Simulation summary

r2SCAN meta-GGA gives tetragonal Al6VCrMn8 (space group I4/mmm, No. 139) (remark: doubtful) a cell volume per atom of 14.0 Å3/atom.
DFT (PBE) gives Nb4Mn4As7 (space group Fmm2) a theoretical band gap on the k-point mesh, which may exceed the true gap (0 if below 0.1 eV) of 0.00 eV.
DFT (PBEsol) predicts that rhombohedral Ba3ZnSe4 (space group R-3c, No. 167) (uniaxially strained by +1.6% along [0001]) has a cell volume per atom of 31.9 Å3/atom.
r2SCAN meta-GGA gives rock-salt cadmium oxide (uniaxial ε_[001] = +2.25%, ε_⊥ = 0) a ΔE vs. the undeformed cell of 3.939 meV per atom and a tension-positive uniaxial stress of 4.396 GPa.
DFT-LDA predicts that triclinic Cs2NaLi2Br5 (space group P-1, No. 2) has a reciprocal of the direction-averaged inverse hole effective mass of 1.211 m0.
SevenNet-l3i5 (machine-learned potential) predicts that monoclinic VZnCd2In3 (space group C2/m, No. 12) has a cell volume per atom of 22.5 Å3/atom.
WC predicts that chalcopyrite AgAlSe2 (space group I-42d) (+0.8% uniaxial strain along [110]) has a theoretical direct band gap of 1.033 eV. In experiments on unstrained AgAlSe2 (chalcopyrite, I-42d), the band gap is 2.55 eV.
CHGNet 0.3.0 (machine-learned potential) predicts that YGe2TaO8 (space group I-4m2) (+1.5% uniaxial strain along [001]) has a ΔE vs. the undeformed cell of 2.412 meV per atom and a tension-positive uniaxial stress of 4.200 GPa.
r2SCAN meta-GGA predicts that orthorhombic Ge2Si11C (space group Imm2, No. 44) (+1.6% equibiaxial strain in (100)) has a cell volume per atom of 19.3 Å3/atom.
DFT (PBEsol) gives tetragonal Co2Ag (space group I4/mmm, No. 139) a calculated density of 9.934 g/cm^3, a ⟨d_NN⟩ of 2.442 Å, a lattice parameter a of 2.664 Å, a lattice constant c of 10.64 Å and an avg. NN distance at the Co site (12 neighbors) of 2.574 Å.
HSE06 hybrid DFT predicts that tetragonal Y2ZnSb4 (space group P-4m2, No. 115) has an average DOS within approximately ±0.2 eV of the Fermi level of 0.234 states/eV per atom.
BEEF-vdW predicts that CoAgCu3 (space group R3m) (-3% biaxial strain in the (0001) plane, other dimensions held) has a theoretical E_g of 0.00 eV.
DFT (PBEsol) gives monoclinic InGaAl2P2SbAs (space group Cm, No. 8) (-3% equibiaxial strain in (010)) (remark: doubtful: the gap is so narrow that the bands may be inverted) an electron effective mass of 0.31 m0.
r2SCAN meta-GGA predicts that orthorhombic MoCr5AlGa (space group Pmm2, No. 25) (+2.4% equibiaxial strain in (001)) (remark: doubtful) has a ⟨d_NN⟩ of 2.340 Å, a min. Al–1NN distance of 2.580 Å and a distance from Al to its farthest first-shell neighbor of 2.651 Å.
vdW-DF2 predicts that Ag2Ni (space group P-3m1) has a cell volume per atom of 17.3 Å3/atom.
r2SCAN meta-GGA gives rhombohedral Zn3InBiSe6 (space group R3, No. 146) a heat of formation of -0.64 eV/atom.
r2SCAN meta-GGA gives monoclinic Hg2Tl4SeTe (space group P2/m, No. 10) a θ_D from the mean sound velocity of 95.42 K.
DFT (PBEsol) gives trigonal Al7InAs8 (space group P-3m1, No. 164) (constrained to the Al7InP8 lattice) an average DOS within approximately ±0.4 eV of the Fermi level of 0.203 states/eV per atom.
PET-OMAD-S+D3(BJ) (machine-learned potential) gives monoclinic C16H6Cl2N4 (space group P21/c, No. 14) (remark: without LO-TO splitting) a highest optical phonon frequency at Γ of 3107 cm⁻¹.
GAM predicts that monoclinic Ti2W2CoPt3Si8 (space group C2/m, No. 12) has an average DOS within approximately ±0.4 eV of the Fermi level of 0.466 states/eV per atom.
HSE12 predicts that tetragonal HfTiNbSn (space group P4mm, No. 99) has a theoretical E_g of 0.00 eV.
rev-vdW-DF2 predicts that monoclinic Hf2TaSe4Te2 (space group C2/m, No. 12) (shear strain of +0.75% between the [010] and [001] directions) has an average DOS within approximately ±0.2 eV of the Fermi level of 0.403 states/eV per atom, a ΔE vs. the undeformed cell of 0.143 meV per atom and a shear stress of 0.239 GPa.
PET-OMAD-S (machine-learned potential) gives TiMoCN (space group P4/mmm) a bulk modulus K of 262 GPa.
DFT (PBEsol) predicts that hexagonal Hf3Ti3CoSeS (space group P-6, No. 174) (-1.6% equibiaxial strain in (0001)) (remark: doubtful) has a ΔE vs. the undeformed cell of 6.250 meV per atom.